Compound & Symmetry & System & Functional & Remark & E − E_bulk per atom at 0 K [eV/atom] & Excess energy per unit nominal surface area at 0 K [J/m2] \\
\hline
cubic HfN & Fm-3m & free-standing 1.13 nm thick (100) film, 5-atomic-layer-thick film & RPBE on rescaled r2SCAN geometries & not checked against measurements & 0.164 & 1.27 \\
cubic AlNi & Pm-3m & free-standing 1.94 nm diameter [110] nanowire, 102 atoms/cell, cell formula Al51Ni51 & PBEsol on rescaled r2SCAN geometries & not checked against measurements & 0.345 & 2.29 \\
ScAl & Pm-3m & free-standing 1.19 nm thick (110) film, 5 atomic layers & RPBE on rescaled r2SCAN geometries & not checked against measurements & 0.241 & 1.17 \\
tetragonal Al3Hf & I4/mmm & free-standing 1.05 nm diameter [100] nanowire, D0₂₂ phase, 20 atoms per 1D unit cell, Al15Hf5 & RPBE on rescaled r2SCAN geometries & not checked against measurements; partly reconstructed from the ideal cut & 0.683 & 1.65 \\
orthorhombic AlCu3 & Pmmn & free-standing 1.47 nm thick (100) film, a shorter than b, 7 atomic layers & PBEsol on rescaled r2SCAN geometries & not checked against measurements & 0.158 & 1.55 \\